Computed values

Within DD-PBE0 on HSE06 geometries, In on Ge's site next to a vacancy of Ge in diamond-cubic Ge (Fd-3m) (at the measured lattice, charge -2, spin 1/2, about C2h symmetry, nucleus: In with 6 Ge at 2.83 to 2.86 Å, part of the defect, 2.85 Å from the atom with the most spin) (remark: probably depends on the cell's size; sensitive to the k-mesh) is found to have a net spin on the atom (in its Voronoi cell) of 0.006 electrons.